DFT results

| Formula | Case | Theory | Remark | Energy barrier for polarization switching [meV per 8-atom cell] |
|---|---|---|---|---|
| monolayer NbOClI (NbOI2 type, ordered Cl/I bridges, metals paired across the chlorine bridges) | coherent switching, fixed cell | HSE06 on r2SCAN+rVV10 geometries | not checked against measurements; not at this method's own saddle | 30.87 |